With r²SCAN, we obtain for trigonal ordered ZnGa₀.₂₅Al₁.₇₅ (space group #164) an incompressibility of 88 GPa.

With r2SCAN+rVV10, we obtain for tetragonal Pd₅SbSe₂ (space group #139) a resistivity × MFP, worst axis of 37.9 ×10⁻¹⁶ Ω m².

With HSE06, we obtain for cubic lithium indium chloride LiIn₃Cl₆ (space group #225) a theoretical minimum direct band gap of 4.39 eV and a theoretical energy gap including spin-orbit interaction of 3.52 eV.

Calculations on orthorhombic PdPtAgIn intermetallic (space group #47) with r²SCAN (remark: metallic, and in good metals electrons carry most of the heat) yield an electronic thermal conductivity from the Wiedemann–Franz law at room temperature of 82 W/m-K, a Pugh's ductility index (B/G) of 2.76, a compressional wave velocity of 4.19 km/s, a shear sound velocity of 2.07 km/s, an average elastic wave velocity vm of 2.32 km/s, a Debye characteristic temperature of 271 K and a minimum lattice thermal conductivity of 0.71 W/m-K.